DFT results

r²SCAN+rVV10 run on Ag1 Al1 Au1 Ga1 Se4 in I-4, No. 82 finished: heat of formation = -0.53 eV/atom
PBEsol run on Al1 C2 Ta1 Ti2 in P63mc, No. 186 finished: heat of formation = -0.80 eV/atom
SCAN+rVV10 run on Fe1 O1 Zr3 in Pm-3m, No. 221 (remark: not the ground state) finished: electronic DOS in a window of about ±0.2 eV centered on the Fermi energy = 0.861 states/eV per atom, spin polarization ratio near the Fermi energy = -41.65 %, maximum site-projected spin moment = 2.921 Bohr magnetons
DSH run on Ag2 Al3 Li1 O6 in C2/m, No. 12 finished: theoretical lowest direct bandgap = 4.398 eV